{"formula": "a-InGaZnO₄ (low density, 5.24 g/cc)", "case": "Ga atom (bonded to 4 O at 1.79 to 1.86 Å), quenched, defect-free, sample ID 5", "xc": "LAK on r²SCAN geometries", "remark": "such values missed their lab check; a learned potential made the glass", "⁷¹Ga quadrupole coupling constant (C_Q) [MHz]": 14.7}